Calculated properties

| Crystal | Space group | System | Functional | Remark | Result |
|---|---|---|---|---|---|
| cubic HfIrCoAl | F-43m, No. 216 | (110) facet, 4.3 Å film | HSE06 hybrid DFT | - | total magnetic moment per atom 0.19 μB/atom |
| Hf2TaSSe5 | P3m1 | neutral Se vacancy (site 5 of 5), 36-atom cell | r2SCAN+D3(BJ) | - | avg. 1NN radial relaxation around the defect (+ outward, − inward) -0.017 Å; maximum displacement of a host atom from its unrelaxed position 0.031 Å |
| monoclinic RuSbS | P2_1, No. 4 | - | r2SCAN meta-GGA | - | mean atomic volume 18.5 Å³ per atom |
| V2Pt2SSe7 | Pm | Te substituting for Se (site 2 of 7), 1 in 14 | r2SCAN meta-GGA | - | spin polarization P close to the Fermi level 50.86 %; net μ_spin per cell 3.991 Bohr magnetons; largest single-site spin moment (m_max) 1.295 Bohr magnetons |
| tetragonal SrCuSF | P4/nmm, No. 129 | (100) facet, 9.7 Å film | r2SCAN meta-GGA | - | electron affinity 1.78 eV |
| tetragonal Hf3Te2 | I4/mmm, No. 139 | rhenium atom occupying a hafnium lattice site (10-fold site), 1 in 15 | MS0 | doubtful: it includes the strain energy of another functional's geometry | ΔE_sub 0.53 eV |
| MnCu2In | Fm-3m | (110) surface, 6.5 Å film | r2SCAN meta-GGA | - | mean nearest-neighbour distance 2.637 Å; film thickness measured between the outermost atomic centers 4.840 Å; shortest interatomic contact 2.595 Å |
| Sn3Ge2 | C2 | neutral Ge vacancy (site 2 of 4), 30-atom cell, Ge-rich | GGA-PBEsol | - | formation enthalpy 1.43 eV |
| tetragonal Y4Rh3Pd | P4/mmm, No. 123 | neutral rhodium-on-palladium antisite defect, 32-atom cell | r2SCAN meta-GGA | - | avg. 1NN radial relaxation around the defect (+ outward, − inward) -0.028 Å; maximum displacement of a host atom from its unrelaxed position 0.028 Å |
| TiV2Se6 | - | neutral Ti-on-V antisite in a sheet, 27-atom cell | WC | - | work function 5.43 eV |
| Tl4ZrS4 | C2/m | Ca substituting for Tl (4-fold site), 1 in 12 | r2SCAN+rVV10 | - | ΔE_sub -1.86 eV |
| rhombohedral Bi3ScO6 | R-3, No. 148 | - | r2SCAN meta-GGA | - | formation energy from the elements -1.91 eV/atom |